We ran LAK on r²SCAN geometries on an O atom (bonded to 1 In, 1 Ga and 2 Zn; 2.92 Å from the defect) at an O vacancy holding one H (charge -1; as H on metal; the missing O was bonded to 2 In, 1 Ga and 1 Zn; nearest metals In at 1.6 Å, In at 2.0 Å, Zn at 2.2 Å, Ga at 3.3 Å and Ga at 3.4 Å) in amorphous InGaZnO4 (remark: such values missed their lab check; a learned potential made the glass; metals trap two of the electrons, and in HSE06 such forms are almost never as stable as charge +1) and found that its ¹⁷O quadrupolar coupling constant C_Q is 2.01 MHz.